{"compound": "W (wolfram)", "space_group": "Im3̄m, cubic", "system": "(901) slab, unreconstructed (100) vicinal", "lab value": "W (Im-3m): work function = 4.52 eV (bare metal)", "method": "r2SCAN+rVV10 on rescaled PBEsol geometries", "remark": "not checked against measurements", "E_vac − EF [eV]": 4.2}
{"compound": "FeAl", "space_group": "Pm-3m", "system": "(111) surface, 16.4 Å slab, with a stepped cut in a cell of 4.02 × 6.96 Å", "method": "r²SCAN", "remark": "a lower, probably false magnetic state was set aside", "E_vac − EF [eV]": 4.8}
{"compound": "Ir", "space_group": "Fm-3m", "system": "cleavage through a sheet of interstitial N in the (111) plane, 3.91 N per nm² or 1 per 4 primitive cells of the plane, neutral cell, cut between atomic planes 2.22 Å apart, with N on the relaxed surface after cleaving", "method": "r²SCAN", "E_vac − EF (of the face with N) [eV]": 5.8}
{"compound": "Pb (elemental lead)", "space_group": "Fm3̄m, cubic", "system": "(110) slab, slab t = 15.9 Å, (1×1) relaxed, layer spacing at cut d = 1.77 Å", "lab value": "Pb (Fm-3m): work function = 4.1 eV (photoelectric)", "method": "r²SCAN", "E_vac − EF [eV]": 3.8}
{"compound": "Mg (elemental magnesium)", "space_group": "P6₃/mmc, hexagonal", "system": "(101̄1) slab, slab t = 17.0 Å, (1×1) relaxed, layer spacing at cut d = 2.02 Å", "lab value": "Mg (phase not stated): work function = 3.66 eV (polycrystal, not well substantiated, photoelectric)", "method": "r²SCAN", "E_vac − EF [eV]": 3.8}
{"compound": "Cd", "space_group": "P63/mmc", "system": "(0001) surface, 17.4 Å slab, relaxed in the 1×1 cell, cut between atomic planes 2.90 Å apart", "lab value": "Cd (hcp, P63/mmc): work function = 4.2 eV", "method": "r²SCAN", "E_vac − EF [eV]": 3.9}
{"compound": "Co (cobalt metal)", "space_group": "P6₃/mmc, hexagonal", "system": "(41̄3̄0) slab, unreconstructed stepped surface, (101̄0) terraces with closely spaced top two planes, edge termination second lowest in PBEsol energy, with 5-fold coordinated Co as its least coordinated atom", "lab value": "Co (hcp, P63/mmc): work function = 5 eV", "method": "RPBE on rescaled PBEsol geometries", "remark": "not checked against measurements", "E_vac − EF [eV]": 4.2}